With r²SCAN, we obtain for Cu₂RhSr [R3m] an optical dielectric constant (real part, 633 nm) of 0.19 and an ε2 at 633 nm of 16.
Calculations on Sc₄SiCSb [Cmcm] with r²SCAN yield an optical dielectric constant (real part, 633 nm) of 9.5 and an ε2 at 633 nm of 15.
With r²SCAN, we obtain for SnSc₂YB [P4/mmm] an optical dielectric constant (real part, 633 nm) of 8.7 and an ε2 at 633 nm of 17.
With r²SCAN, we obtain for Rh₇Ca₄Sb₆ [Im3̄m] an optical dielectric constant (real part, 633 nm) of -1.5 and an ε2 at 633 nm of 19.
With r²SCAN, we obtain for Ir₃Rh [Cmmm] an optical dielectric constant (real part, 633 nm) of -25 and an ε2 at 633 nm of 38.
With r²SCAN, we obtain for Au7GeBi2 [P-4m2] an optical dielectric constant (real part, 633 nm) of -16 and an ε2 at 633 nm of 21.
With r²SCAN, we obtain for In₃Zn₂Ca₂ [Cmcm] an optical dielectric constant (real part, 633 nm) of 0.00 and an ε2 at 633 nm of 23.
With r²SCAN, we obtain for IrTi₆N [P1̄] an optical dielectric constant (real part, 633 nm) of 3.5 and an ε2 at 633 nm of 26.
Calculations on La₆CP₂S₃ [C2/m] with r2SCAN+rVV10 yield an optical dielectric constant (real part, 633 nm) of 5.3 and an ε2 at 633 nm of 2.3.
With r²SCAN, we obtain for Au₄PdNb₅ [P4/mmm] an optical dielectric constant (real part, 633 nm) of -9.0 and an ε2 at 633 nm of 18.
With r²SCAN, we obtain for InZnIrLa₂ [P2₁/m] an optical dielectric constant (real part, 633 nm) of -0.30 and an ε2 at 633 nm of 20.
Calculations on Ga₄Pt₃MgBa₂ [P4̄m2] with r²SCAN yield an optical dielectric constant (real part, 633 nm) of -5.3 and an ε2 at 633 nm of 15.
With r2SCAN+U, we obtain for Ni₄Cu₃AgO₁₂ [Im3̄] an optical dielectric constant (real part, 633 nm) of -0.24 and an ε2 at 633 nm of 7.5.
Calculations on SnNiSe₄ [Imma] with r²SCAN yield an optical dielectric constant (real part, 633 nm) of 3.2 and an ε2 at 633 nm of 9.9.
With r²SCAN, we obtain for InPd₂Dy₂ [P4/mbm] an optical dielectric constant (real part, 633 nm) of -2.1 and an ε2 at 633 nm of 14.
Calculations on SnPtMg₃ [C2/m] with r²SCAN yield an optical dielectric constant (real part, 633 nm) of -3.7 and an ε2 at 633 nm of 17.
Calculations on In3SbSe2 [I4/mmm] with r2SCAN+rVV10 yield an optical dielectric constant (real part, 633 nm) of 6.2 and an ε2 at 633 nm of 12.
With r²SCAN, we obtain for Ti3CuN [Cmcm] an optical dielectric constant (real part, 633 nm) of -2.6 and an ε2 at 633 nm of 19.
Calculations on AlZn₂BaSi [I4mm] with r²SCAN yield an optical dielectric constant (real part, 633 nm) of 8.5 and an ε2 at 633 nm of 18.
Calculations on Tl₂HgS [R3m] with r2SCAN+rVV10 yield an optical dielectric constant (real part, 633 nm) of 16 and an ε2 at 633 nm of 15.
With r²SCAN, we obtain for RuNi₃Sc₄ [P4/mmm] an optical dielectric constant (real part, 633 nm) of -1.2 and an ε2 at 633 nm of 9.1.
With r²SCAN, we obtain for Hf₆BBi₂ [P6̄2m] an optical dielectric constant (real part, 633 nm) of 4.7 and an ε2 at 633 nm of 23.
Calculations on Ga₈Pt₂Rh [C2/m] with r²SCAN yield an optical dielectric constant (real part, 633 nm) of -1.8 and an ε2 at 633 nm of 22.
With r²SCAN, we obtain for IrLi₂Si₃ [P6₃/mmc] an optical dielectric constant (real part, 633 nm) of 16 and an ε2 at 633 nm of 11.
With r2SCAN+rVV10, we obtain for PtMgSe₂ [Immm] an optical dielectric constant (real part, 633 nm) of 14 and an ε2 at 633 nm of 2.3.
With r²SCAN, we obtain for In₂Sc₆N [Fm3̄m] an optical dielectric constant (real part, 633 nm) of 0.55 and an ε2 at 633 nm of 17.
With r²SCAN, we obtain for Ti₆CON [P4₂nm] an optical dielectric constant (real part, 633 nm) of 4.6 and an ε2 at 633 nm of 20.
With r²SCAN, we obtain for In₂Cu₃Pt₃ [Pmmm] an optical dielectric constant (real part, 633 nm) of -8.1 and an ε2 at 633 nm of 17.
Calculations on GaRh₆Mg₅ [Immm] with r²SCAN yield an optical dielectric constant (real part, 633 nm) of -4.5 and an ε2 at 633 nm of 13.
With r²SCAN, we obtain for Ta₄HfB₆ [Cmmm] an optical dielectric constant (real part, 633 nm) of 0.40 and an ε2 at 633 nm of 21.
Calculations on Pd5AuSn4 [Immm] with r²SCAN yield an optical dielectric constant (real part, 633 nm) of -8.8 and an ε2 at 633 nm of 15.
With r²SCAN, we obtain for Y2ZnIn3 [Pmm2] an optical dielectric constant (real part, 633 nm) of 4.8 and an ε2 at 633 nm of 24.